{"formula": "Ag3PS3", "sg": "C2/c, No. 15", "xc": "r2SCAN + spin-orbit coupling", "valence-band spin splitting [meV]": 0.00, "coefficient α of the SOC-induced valence-band spin splitting [eV Å]": 0.00, "spin-orbit-induced spin splitting in the conduction band [meV]": 0.00, "spin-splitting coefficient αCB [eV Å]": 0.00}
{"formula": "Ca3AsP", "sg": "C2/c", "xc": "r2SCAN + spin-orbit coupling", "valence-band spin splitting [meV]": 0.00, "coefficient α of the SOC-induced valence-band spin splitting [eV Å]": 0.00, "spin-orbit-induced spin splitting in the conduction band [meV]": 0.00, "spin-splitting coefficient αCB [eV Å]": 0.00}
{"formula": "cesium dihydrogen phosphate", "sg": "P2_1, No. 4", "xc": "r2SCAN + spin-orbit coupling", "valence-band spin splitting [meV]": 0.00, "spin-orbit-induced spin splitting in the conduction band [meV]": 0.00}
{"formula": "AgBrCl2", "sg": "R-3m, No. 166", "xc": "r2SCAN + spin-orbit coupling", "valence-band spin splitting [meV]": 0.00, "coefficient α of the SOC-induced valence-band spin splitting [eV Å]": 0.00, "spin-orbit-induced spin splitting in the conduction band [meV]": 0.00, "spin-splitting coefficient αCB [eV Å]": 0.00}
{"formula": "CuInZrS3", "sg": "P2_1/m, No. 11", "xc": "r2SCAN + spin-orbit coupling", "valence-band spin splitting [meV]": 0.00, "coefficient α of the SOC-induced valence-band spin splitting [eV Å]": 0.00, "spin-orbit-induced spin splitting in the conduction band [meV]": 0.00, "spin-splitting coefficient αCB [eV Å]": 0.00}
{"formula": "RbAgCu2Cl4", "sg": "I222, No. 23", "xc": "r2SCAN + spin-orbit coupling", "valence-band spin splitting [meV]": 0.00, "spin-orbit-induced spin splitting in the conduction band [meV]": 0.00}
{"formula": "Ba10N5Cl4F", "sg": "R-3m, No. 166", "xc": "r2SCAN + spin-orbit coupling", "valence-band spin splitting [meV]": 0.00, "coefficient α of the SOC-induced valence-band spin splitting [eV Å]": 0.00, "spin-orbit-induced spin splitting in the conduction band [meV]": 0.00, "spin-splitting coefficient αCB [eV Å]": 0.00}
{"formula": "Rb2Ag2HgCl6", "sg": "R-3m, No. 166", "xc": "r2SCAN + spin-orbit coupling", "valence-band spin splitting [meV]": 0.00, "coefficient α of the SOC-induced valence-band spin splitting [eV Å]": 0.00, "spin-orbit-induced spin splitting in the conduction band [meV]": 0.00, "spin-splitting coefficient αCB [eV Å]": 0.00}
{"formula": "C11H16N2O2S", "sg": "P-1", "xc": "r2SCAN + spin-orbit coupling", "valence-band spin splitting [meV]": 0.00, "coefficient α of the SOC-induced valence-band spin splitting [eV Å]": 0.00, "spin-orbit-induced spin splitting in the conduction band [meV]": 0.00, "spin-splitting coefficient αCB [eV Å]": 0.00}
{"formula": "LiLa2HO3", "sg": "Immm, No. 71", "xc": "r2SCAN + spin-orbit coupling", "valence-band spin splitting [meV]": 0.00, "coefficient α of the SOC-induced valence-band spin splitting [eV Å]": 0.00, "spin-orbit-induced spin splitting in the conduction band [meV]": 0.00, "spin-splitting coefficient αCB [eV Å]": 0.00}
{"formula": "Bi3Se2S2Cl", "sg": "C2/m", "xc": "r2SCAN + spin-orbit coupling", "valence-band spin splitting [meV]": 0.00, "coefficient α of the SOC-induced valence-band spin splitting [eV Å]": 0.00, "spin-orbit-induced spin splitting in the conduction band [meV]": 0.00, "spin-splitting coefficient αCB [eV Å]": 0.00}
{"formula": "RbK2MgCl5", "sg": "Immm, No. 71", "xc": "r2SCAN + spin-orbit coupling", "valence-band spin splitting [meV]": 0.00, "coefficient α of the SOC-induced valence-band spin splitting [eV Å]": 0.00, "spin-orbit-induced spin splitting in the conduction band [meV]": 0.00, "spin-splitting coefficient αCB [eV Å]": 0.00}
{"formula": "C8H13I2NO", "sg": "P21", "xc": "r2SCAN + spin-orbit coupling", "valence-band spin splitting [meV]": 16, "coefficient α of the SOC-induced valence-band spin splitting [eV Å]": 0.11, "spin-orbit-induced spin splitting in the conduction band [meV]": 0.00}
{"formula": "C6H13InO3", "sg": "P1, No. 1", "xc": "r2SCAN + spin-orbit coupling", "valence-band spin splitting [meV]": 5, "spin-orbit-induced spin splitting in the conduction band [meV]": 0.00}
{"formula": "Na2Ni(NH3)2(NH2)4", "sg": "I4/m", "xc": "r2SCAN + spin-orbit coupling", "valence-band spin splitting [meV]": 0.00, "coefficient α of the SOC-induced valence-band spin splitting [eV Å]": 0.00, "spin-orbit-induced spin splitting in the conduction band [meV]": 0.00, "spin-splitting coefficient αCB [eV Å]": 0.00}
{"formula": "Be2PH", "sg": "Pm, No. 6", "xc": "r2SCAN + spin-orbit coupling", "valence-band spin splitting [meV]": 25, "spin-orbit-induced spin splitting in the conduction band [meV]": 0.00}
{"formula": "SrCaSn", "sg": "P4/nmm, No. 129", "xc": "r2SCAN + spin-orbit coupling", "valence-band spin splitting [meV]": 0.00, "coefficient α of the SOC-induced valence-band spin splitting [eV Å]": 0.00, "spin-orbit-induced spin splitting in the conduction band [meV]": 0.00, "spin-splitting coefficient αCB [eV Å]": 0.00}
{"formula": "Bi6ScNb3O18", "sg": "P1, No. 1", "xc": "r2SCAN + spin-orbit coupling", "valence-band spin splitting [meV]": 3, "spin-orbit-induced spin splitting in the conduction band [meV]": 110, "spin-splitting coefficient αCB [eV Å]": 0.74}
{"formula": "RbLa2NbO6", "sg": "C2/m, No. 12", "xc": "r2SCAN + spin-orbit coupling", "valence-band spin splitting [meV]": 0.00, "coefficient α of the SOC-induced valence-band spin splitting [eV Å]": 0.00, "spin-orbit-induced spin splitting in the conduction band [meV]": 0.00, "spin-splitting coefficient αCB [eV Å]": 0.00}
{"formula": "Fr2LiLaI6", "sg": "Fm-3m, No. 225", "xc": "r2SCAN + spin-orbit coupling", "valence-band spin splitting [meV]": 0.00, "coefficient α of the SOC-induced valence-band spin splitting [eV Å]": 0.00, "spin-orbit-induced spin splitting in the conduction band [meV]": 0.00, "spin-splitting coefficient αCB [eV Å]": 0.00}
{"formula": "C28H24N2O4S2", "sg": "P-1, No. 2", "xc": "r2SCAN + spin-orbit coupling", "valence-band spin splitting [meV]": 0.00, "coefficient α of the SOC-induced valence-band spin splitting [eV Å]": 0.00, "spin-orbit-induced spin splitting in the conduction band [meV]": 0.00, "spin-splitting coefficient αCB [eV Å]": 0.00}
{"formula": "indium monoselenide", "sg": "Pnnm, No. 58", "xc": "r2SCAN + spin-orbit coupling", "valence-band spin splitting [meV]": 0.00, "coefficient α of the SOC-induced valence-band spin splitting [eV Å]": 0.00, "spin-orbit-induced spin splitting in the conduction band [meV]": 0.00, "spin-splitting coefficient αCB [eV Å]": 0.00}
{"formula": "SrMgSn(PO4)2", "sg": "P-1, No. 2", "xc": "r2SCAN + spin-orbit coupling", "valence-band spin splitting [meV]": 0.00, "coefficient α of the SOC-induced valence-band spin splitting [eV Å]": 0.00, "spin-orbit-induced spin splitting in the conduction band [meV]": 0.00, "spin-splitting coefficient αCB [eV Å]": 0.00}
{"formula": "CdThMo3O12", "sg": "P63/m", "xc": "r2SCAN + spin-orbit coupling", "valence-band spin splitting [meV]": 0.00, "coefficient α of the SOC-induced valence-band spin splitting [eV Å]": 0.00, "spin-orbit-induced spin splitting in the conduction band [meV]": 0.00, "spin-splitting coefficient αCB [eV Å]": 0.00}
{"formula": "Ag2GaBS4", "sg": "I-4", "xc": "r2SCAN + spin-orbit coupling", "valence-band spin splitting [meV]": 20, "spin-orbit-induced spin splitting in the conduction band [meV]": 0.00}
{"formula": "BeGeCl4", "sg": "Cmcm", "xc": "r2SCAN + spin-orbit coupling", "valence-band spin splitting [meV]": 0.00, "coefficient α of the SOC-induced valence-band spin splitting [eV Å]": 0.00, "spin-orbit-induced spin splitting in the conduction band [meV]": 0.00, "spin-splitting coefficient αCB [eV Å]": 0.00}
{"formula": "InPS4", "sg": "C222_1, No. 20", "xc": "r2SCAN + spin-orbit coupling", "valence-band spin splitting [meV]": 0.00, "spin-orbit-induced spin splitting in the conduction band [meV]": 0.00}
{"formula": "GaOF", "sg": "P21/c", "xc": "r2SCAN + spin-orbit coupling", "valence-band spin splitting [meV]": 0.00, "coefficient α of the SOC-induced valence-band spin splitting [eV Å]": 0.00, "spin-orbit-induced spin splitting in the conduction band [meV]": 0.00, "spin-splitting coefficient αCB [eV Å]": 0.00}
{"formula": "AlSiAsSe", "sg": "P3m1, No. 156", "xc": "r2SCAN + spin-orbit coupling", "valence-band spin splitting [meV]": 0.00, "spin-orbit-induced spin splitting in the conduction band [meV]": 0.00, "spin-splitting coefficient αCB [eV Å]": 0.11}
{"formula": "lead diselenide", "sg": "C2/m, No. 12", "xc": "r2SCAN + spin-orbit coupling", "valence-band spin splitting [meV]": 0.00, "coefficient α of the SOC-induced valence-band spin splitting [eV Å]": 0.00, "spin-orbit-induced spin splitting in the conduction band [meV]": 0.00, "spin-splitting coefficient αCB [eV Å]": 0.00}
{"formula": "C10H8AgN3O2", "sg": "P2/c, No. 13", "xc": "r2SCAN + spin-orbit coupling", "valence-band spin splitting [meV]": 0.00, "coefficient α of the SOC-induced valence-band spin splitting [eV Å]": 0.00, "spin-orbit-induced spin splitting in the conduction band [meV]": 0.00, "spin-splitting coefficient αCB [eV Å]": 0.00}
{"formula": "C36H42O2", "sg": "P-1, No. 2", "xc": "r2SCAN + spin-orbit coupling", "valence-band spin splitting [meV]": 0.00, "coefficient α of the SOC-induced valence-band spin splitting [eV Å]": 0.00, "spin-orbit-induced spin splitting in the conduction band [meV]": 0.00, "spin-splitting coefficient αCB [eV Å]": 0.00}